Simulation summary

La2CrH6 in Fm-3m
functional: DFT-r2SCAN
volume per atom: 11.3 Å3/atom

Li3B2Cl9 in P-1
functional: r²SCAN+rVV10
magnetization M: 0.00 Bohr magnetons per atom

TlAlCl4 in I4_1/a
functional: r²SCAN+rVV10
magnetization M: 0.00 Bohr magnetons per atom

W3BP2 in Fdd2
functional: DFT-PBE
magnetization M: 0.00 Bohr magnetons per atom